Computed values

[DFT-PBE] PtNi3GeSi3 (Pm): min. optical phonon freq. at Γ (imag. as negative) = 107.9 1/cm
[PET-MAD-S 1.6 (machine-learned potential)] Sn₃SSe₂ (Immm, #71): volume = 27 Å³ per atom